DFT (r2SCAN) run on TaRbN2 in Fd-3m finished: magnetic moment = 0.00 μB/atom
DFT (r2SCAN) run on AlAuS2 in I-42d finished: density ρ = 5.74 g/cm³, energy relative to competing phases = 146 meV per atom, cohesive energy per atom = 3.94 eV per atom
r2SCAN+D4 run on ZrTe2S in P21/m, (201) surface finished: surface formation energy = 0.23 J/m^2
r2SCAN, intrinsic part, bands filled at 300 K run on HfTaSi in P4/mbm finished: spin Hall conductivity (r2SCAN) = -459 ħ/e S/cm, unconventional spin Hall conductivity (r²SCAN, spin polarisation along the spin flow) = 180 ħ/e S/cm
DFT (r2SCAN) run on In2Pd5Li2 in P4/mmm finished: density ρ = 9.21 g/cm³, energy relative to competing phases = 66 meV per atom, cohesive energy per atom = 3.68 eV per atom, electronic density of states at the Fermi level N(EF) = 0.28 per eV per atom
DFT (r2SCAN) run on WSc2C3 in C2/m finished: density ρ = 7.47 g/cm³, energy relative to competing phases = 4 meV per atom, cohesive energy per atom = 7.03 eV per atom, electronic density of states at the Fermi level N(EF) = 0.14 per eV per atom
perturbation theory (r2SCAN) run on AlCdCuTe3 in Cm finished: high-frequency dielectric constant ε∞ used in the AMSET calculation = 8.4
hybrid DFT (HSE06) run on Cs2RbKHf2Mo2N8 in P21 finished: V/N = 20.5 Å³/atom